Simulation summary

[r2SCAN+D3(BJ)] Ga8Te5Se3 (#6), Pm ordered phase, 47% dissimilar pairs: energy per atom referenced to the Pm-ordered phase with 36% unlike pairs = -6.430 meV atom⁻¹